Simulation summary

| Compound | Functional | Remark | Result |
|---|---|---|---|
| Sr3SiO5(110)/ferroelectric orthorhombic HfO2(210) interface | r2SCAN+rVV10 with HSE06 band edges | - | valence-band edge of Sr3SiO5 above that of HfO2 0.426 eV; conduction-band edge of Sr3SiO5 above that of HfO2 -0.00306 eV |
| Fm-3m MgO(100) on P4/nmm CaHBr(001) | r2SCAN+rVV10 with HSE06 band edges | - | valence-band edge of MgO above that of CaHBr 0.863 eV; conduction-band edge of MgO above that of CaHBr 2.40 eV |
| CaPtF6(01-12)/InGaSb2(100) [zincblende (110)] interface | r2SCAN+rVV10 with HSE06 band edges | - | valence-band edge of CaPtF6 above that of InGaSb2 -4.27 eV; conduction-band edge of CaPtF6 above that of InGaSb2 0.261 eV |
| PdS(101)/c-BN(110) interface | r2SCAN+rVV10 with HSE06 band edges | - | valence-band edge of PdS above that of BN 1.08 eV; conduction-band edge of PdS above that of BN -3.83 eV |
| Cu2HgSiTe4(110)/Cu2O(110) interface | r2SCAN+rVV10 with HSE06 band edges | - | valence-band edge of Cu2HgSiTe4 above that of Cu2O 0.657 eV; conduction-band edge of Cu2HgSiTe4 above that of Cu2O -0.601 eV |
| P-6c2 BaTiSi3O9(0001) on P63mc ZnO(0001)A | r2SCAN+rVV10 with HSE06 band edges | - | valence-band edge of BaTiSi3O9 above that of ZnO -1.16 eV; conduction-band edge of BaTiSi3O9 above that of ZnO 1.39 eV |
| Ba3V2O8(01-12)/SrMg2As2(0001) interface, fit 2 | r2SCAN+rVV10 with HSE06 band edges | - | valence-band edge of Ba3V2O8 above that of SrMg2As2 -4.12 eV; conduction-band edge of Ba3V2O8 above that of SrMg2As2 -0.636 eV |
| PbTe(100)/MgTa2O6(100) interface | r2SCAN+rVV10 with HSE06 band edges | - | valence-band edge of PbTe above that of MgTa2O6 3.91 eV; conduction-band edge of PbTe above that of MgTa2O6 -0.145 eV |
| MgIn2S4(100)/Si(100) interface | r2SCAN+rVV10 with HSE06 band edges | - | valence-band edge of MgIn2S4 above that of Si -1.40 eV; conduction-band edge of MgIn2S4 above that of Si 0.206 eV |
| R-3m Ba2PCl(01-12) on Pn-3m SiC2N4(111), fit 3 | r2SCAN+rVV10 with HSE06 band edges | - | valence-band edge of Ba2PCl above that of SiC2N4 3.12 eV; conduction-band edge of Ba2PCl above that of SiC2N4 -0.631 eV |
| As2S3(010)/BaSnO3(110) interface | r2SCAN+rVV10 with HSE06 band edges | - | valence-band edge of As2S3 above that of BaSnO3 1.47 eV; conduction-band edge of As2S3 above that of BaSnO3 1.59 eV |
| RbTmO2(10-14)/Ba3W2O9(01-12) interface | r2SCAN+rVV10 with HSE06 band edges | 4f levels left out | valence-band edge of RbTmO2 above that of Ba3W2O9 1.71 eV; conduction-band edge of RbTmO2 above that of Ba3W2O9 1.90 eV |
| CaF2(111)/SnSe2(0001) interface | r2SCAN+rVV10 with HSE06 band edges | - | valence-band edge of CaF2 above that of SnSe2 -2.99 eV; conduction-band edge of CaF2 above that of SnSe2 5.23 eV |
| CsAu(110)/hexagonal Si3N4(11-20) interface | r2SCAN+rVV10 with HSE06 band edges | - | valence-band edge of CsAu above that of Si3N4 1.59 eV; conduction-band edge of CsAu above that of Si3N4 -3.13 eV |
| PbS(110)/CuInS2(101) interface | r2SCAN+rVV10 with HSE06 band edges | - | valence-band edge of PbS above that of CuInS2 0.191 eV; conduction-band edge of PbS above that of CuInS2 -0.554 eV |
| K3P(10-10)/SrTiO3(110) interface, fit 2 | r2SCAN+rVV10 with HSE06 band edges | - | valence-band edge of K3P above that of SrTiO3 2.92 eV; conduction-band edge of K3P above that of SrTiO3 0.457 eV |
| Li2O(111)/Ba3P2O8(0001) interface | r2SCAN+rVV10 with HSE06 band edges | - | valence-band edge of Li2O above that of Ba3P2O8 1.27 eV; conduction-band edge of Li2O above that of Ba3P2O8 0.882 eV |
| R-3 CaPtF6(01-12) on P63/mmc MoSe2(0001) | r2SCAN+rVV10 with HSE06 band edges | - | valence-band edge of CaPtF6 above that of MoSe2 -3.30 eV; conduction-band edge of CaPtF6 above that of MoSe2 -0.0538 eV |
| CaH2(100)/CuInSe2(110) interface | r2SCAN+rVV10 with HSE06 band edges | - | valence-band edge of CaH2 above that of CuInSe2 -1.20 eV; conduction-band edge of CaH2 above that of CuInSe2 2.18 eV |
| Tb2O2Te(101)/Si(111) interface | r2SCAN+rVV10 with HSE06 band edges | 4f levels left out | valence-band edge of Tb2O2Te above that of Si -0.0750 eV; conduction-band edge of Tb2O2Te above that of Si 0.574 eV |
| Cu2ZnSiS4(010)/Bi2Se3(0001) interface | r2SCAN+rVV10 with HSE06 band edges | - | valence-band edge of Cu2ZnSiS4 above that of Bi2Se3 0.0382 eV; conduction-band edge of Cu2ZnSiS4 above that of Bi2Se3 2.52 eV |
| R-3m LiRhO2(10-14) on C2/m Ga2O3(100), fit 2 | r2SCAN+rVV10 with HSE06 band edges | - | valence-band edge of LiRhO2 above that of Ga2O3 2.23 eV; conduction-band edge of LiRhO2 above that of Ga2O3 1.44 eV |
| Li2O(111)/InP(111)A interface, fit 2 | r2SCAN+rVV10 with HSE06 band edges | - | valence-band edge of Li2O above that of InP -1.71 eV; conduction-band edge of Li2O above that of InP 3.57 eV |
| Imma BaPbO3(001) on Pm-3m SrZrO3(110) | r2SCAN+rVV10 with HSE06 band edges | - | valence-band edge of BaPbO3 above that of SrZrO3 0.107 eV; conduction-band edge of BaPbO3 above that of SrZrO3 -4.22 eV |
| Pca21 ZrO2(110) on Fm-3m Cs2ZrCl6(110) | r2SCAN+rVV10 with HSE06 band edges | - | valence-band edge of ZrO2 above that of Cs2ZrCl6 1.08 eV; conduction-band edge of ZrO2 above that of Cs2ZrCl6 1.66 eV |
| Ba2HfS4(001)/YN(100) interface | r2SCAN+rVV10 with HSE06 band edges | - | valence-band edge of Ba2HfS4 above that of YN -1.10 eV; conduction-band edge of Ba2HfS4 above that of YN -0.541 eV |
| Fd-3m C(110) on F-43m YNiSb(110) | r2SCAN+rVV10 with HSE06 band edges | - | valence-band edge of C above that of YNiSb -1.13 eV; conduction-band edge of C above that of YNiSb 3.78 eV |
| RbDyO2(0001)/SnO2(101) interface | r2SCAN+rVV10 with HSE06 band edges | 4f levels left out | valence-band edge of RbDyO2 above that of SnO2 2.37 eV; conduction-band edge of RbDyO2 above that of SnO2 4.55 eV |
| SiB3(100)/PbSe(100) interface | r2SCAN+rVV10 with HSE06 band edges | - | valence-band edge of SiB3 above that of PbSe -0.682 eV; conduction-band edge of SiB3 above that of PbSe 1.20 eV |
| GdAlO3(001)/GeS(001) interface, fit 2 | r2SCAN+rVV10 with HSE06 band edges | 4f levels left out | valence-band edge of GdAlO3 above that of GeS -2.64 eV; conduction-band edge of GdAlO3 above that of GeS 2.51 eV |
| R-3 Ba2BiSbO6(10-14) on F-43m CdSe(110) | r2SCAN+rVV10 with HSE06 band edges | - | valence-band edge of Ba2BiSbO6 above that of CdSe -0.796 eV; conduction-band edge of Ba2BiSbO6 above that of CdSe 0.515 eV |
| P-3m1 BaMg2Bi2(0001) on Immm CsO(011) | r2SCAN+rVV10 with HSE06 band edges | - | valence-band edge of BaMg2Bi2 above that of CsO 0.0918 eV; conduction-band edge of BaMg2Bi2 above that of CsO -2.57 eV |